First-principles data

Formula; Symmetry; Method; Remark; Maximum zone-center phonon frequency (no LO-TO splitting) [cm^-1]
CrCo3Se4; P-43m; r2SCAN+U; without LO-TO splitting; 291